Calculated properties

Ga₃AsTeSe₂ in No. 8
functional: HSE06 with spin-orbit coupling
HSE06 k-linear spin-splitting coefficient at the CBM: 0.286 eV Å
overall proportion of CBM spin polarization along one axis from HSE06: 69 %
direct–fundamental bandgap difference ΔEg in HSE06 with SOC: 0.00 eV
overall single-axis fraction of the VBM spin texture (HSE06): 94 %
valley splitting at the valence band maximum (HSE06): 0.000 meV
Rashba contribution to the spin texture at the conduction band edge (HSE06): 92 %

sulvanite Cu3NbS4 in P-43m
functional: HSE06 with spin-orbit coupling
HSE06 k-linear spin-splitting coefficient at the CBM: 0.07 eV Å
overall proportion of CBM spin polarization along one axis from HSE06: 33 %
direct–fundamental bandgap difference ΔEg in HSE06 with SOC: 0.54 eV
valley splitting at the valence band maximum (HSE06): 0.000 meV
Rashba contribution to the spin texture at the conduction band edge (HSE06): 0.00 %
Rashba-like share of the spin pattern at the top of the valence band (HSE06 hybrid functional): 0.00 %